Calculated properties

Task: estimate the HSE06 result for a substitutional nickel atom (Ni_Si) in diamond cubic Si [No. 227] (charge -1, spin 1/2, about Cs symmetry, nucleus: Ni with 4 Si at 2.23 to 2.27 Å, part of the defect and with the most spin) (remark: not the lowest state that a search found; the ground state is unsure).
Answer: spin-up minus spin-down electron count in the atom's Voronoi cell 0.581 electrons, integrated s spin density inside the atomic PAW sphere 0.002 electrons, N_p↑ − N_p↓ in the atom's PAW sphere 0.028 electrons and d-orbital spin population in the atom's PAW sphere 0.467 electrons